VRuHfSi2 [I-4m2, No. 119] | MACE-MPA-0 (machine-learned potential) | arithmetic mean of the Voigt and Reuss shear moduli: 49.78 GPa | Young's modulus (Voigt–Reuss–Hill average): 136.9 GPa | C11: 198.1 GPa | C12: 163.8 GPa | C13: 158.9 GPa | C33: 329.8 GPa
TlCuAgInCl6 [R3] | DFT (PBEsol) | ⟨ε∞⟩: 3.969 | directionally averaged long-wavelength refractive index: 1.992
HfMoGe [Pnma], +1.5% uniaxial strain along [010] | DFT (PBEsol) | computed electronic band gap: 0.00 eV
PdRb2OSe [Imm2, No. 44] | DFT-LDA | directionally averaged hole effective mass (harmonic mean): 1.248 m_0